Computed values

According to GGA-PBEsol, intermetallic Mg3La4Ag (space group P4/mmm, No. 123) has an electronic DOS in a window of about ±0.2 eV centered on the Fermi energy of 1.003 states/eV per atom.
At the HSE level, Zn2GaMg (space group Pmma) (-2% uniaxial strain along [001]) shows an electronic DOS in a window of about ±0.2 eV centered on the Fermi energy of 0.271 states/eV per atom, an E_strain of 2.000 meV per atom and a σ (uniaxial, tension positive) of -1.389 GPa.
According to WC, ScAuNiGa (space group P63mc) has an electronic DOS in a window of about ±0.2 eV centered on the Fermi energy of 0.501 states/eV per atom.
At the PBEsol+SOC level, manganese germanide (Mn7Ge) (space group Fm-3m, No. 225) shows an electronic DOS in a window of about ±0.2 eV centered on the Fermi energy of 1.472 states/eV per atom, a maximum local spin moment of 3.374 μB and a maximum magnitude of the site-projected orbital moment of 0.005 μB.
At the HISS level, CaYCo2Ga (space group Imm2) (remark: doubtful: it relaxed to a cell whose proportions differ from the given one's by over 8%) shows an electronic DOS in a window of about ±0.2 eV centered on the Fermi energy of 0.421 states/eV per atom.
According to WC, D019 Fe3Ga (uud spin arrangement) has an electronic DOS in a window of about ±0.2 eV centered on the Fermi energy of 1.341 states/eV per atom, an electron spin polarization in an energy window around EF of 7.90 %, a maximum local spin moment of 2.121 μB and a relative energy ΔE (FM start = 0) of 214.0 meV per Fe atom. Experimentally, Fe3Ga (Fm-3m) has an ordered moment of 1.5 μB (for Fe, 298 K, site A).
At the r²SCAN level, intermetallic Ir4HgGa3 (space group P4/mmm, No. 123) (fixed Ir4ZnGa3 cell) shows an electronic DOS in a window of about ±0.2 eV centered on the Fermi energy of 0.191 states/eV per atom.
At the revTPSS level, intermetallic RuRh2In3 (space group P4/mmm, No. 123) shows an electronic DOS in a window of about ±0.2 eV centered on the Fermi energy of 0.355 states/eV per atom.
At the WC level, cobalt nickel silicide (CoNiSi2) (space group P21, No. 4) ([010], [001] shear strain component = +5.4%) shows an electronic DOS in a window of about ±0.2 eV centered on the Fermi energy of 0.406 states/eV per atom.
According to LAK, potassium scandium niobium oxide (KScNb2O6) (space group I-42m, No. 121) has an electronic DOS in a window of about ±0.2 eV centered on the Fermi energy of 0.601 states/eV per atom.
According to GGA-PBEsol, intermetallic Rh5Cu2 (space group Immm, No. 71) (remark: doubtful: the average over energy may be far from the value at the Fermi level itself, and can even change the other way) has an electronic DOS in a window of about ±0.2 eV centered on the Fermi energy of 1.291 states/eV per atom.
According to LDA (VWN), β-In2Se3 has an electronic DOS in a window of about ±0.2 eV centered on the Fermi energy of 0.152 states/eV per atom.